DFT results

atomic F adsorbed on amorphous SiO2 with 2.1 OSiMe3 and 2.1 OH per nm² (coverage 0.69 per nm², reacted: on 1 Si, CH3 came loose from the slab, and in the surface 1 Si-C bond opened) was studied in RPBE-D3//r2SCAN+rVV10 (remark: not checked against measurements; one small patch, and a learned potential made the glass; the surface is metastable, as it has a lower form; other products may be lower), where its reactive adsorption energy from the gas (negative if exothermic) equals -3.05 eV.

Within ωB97M-V//r2SCAN+rVV10, Ta(NMe2)5 adsorbed on bare α-Al2O3(0001) (coverage 0.73 per nm², reacted: split into TaC8H24N4 (on Al and O) and C2H6N (on Al), 1 Ta-N bond opened) (remark: not checked against measurements; other products may be lower) is found to have a reactive adsorption energy from the gas (negative if exothermic) of -4.39 eV.

GaCl3 on mono-H-terminated Si(100)-(2×1), both dimer atoms carrying one H each (coverage 0.85 per nm², reacted: 1 of its Cl on 1 Si, its Ga on 1 Si, inserted into a surface bond, and in the surface 1 Si-Si bond opened) was studied in RPBE-D3//r2SCAN+rVV10 (remark: not checked against measurements; counts from the monomer, though the vapour can be largely dimers; other products may be lower), where its reactive adsorption energy from the gas (negative if exothermic) equals -0.71 eV.

Within ωB97M-V//r2SCAN+rVV10, H2Se adsorbed on hydroxylated monoclinic HfO2(-111), with 2.3 terminal OH and 2.3 bridging OH per nm² (coverage 0.76 per nm², reacted: split into SeH (on Hf) and H (on O), 1 Se-H bond opened) (remark: not checked against measurements; other products may be lower) is found to have a reactive adsorption energy from the gas (negative if exothermic) of -1.15 eV.

SiH2 on the bare RuAl(110) surface (coverage 1.00 per nm², reacted: split into SiH (on Ru) and H (on Ru), 1 Si-H bond opened) was studied in rev-vdW-DF2 (remark: the same calculation in r2SCAN+rVV10 missed its lab check; other products may be lower), where its reactive adsorption energy from the gas (negative if exothermic) equals -4.71 eV.

H2O2 adsorbed on Si0.5Ge0.5(100)-(2×1), with one H on each dimer atom (coverage 0.82 per nm², reacted: split into 2 × OH (on Si), 1 O-O bond opened) was studied in RPBE-D3//r2SCAN+rVV10 (remark: not checked against measurements; one random arrangement of the alloy; other products may be lower), where its reactive adsorption energy from the gas (negative if exothermic) equals -4.77 eV.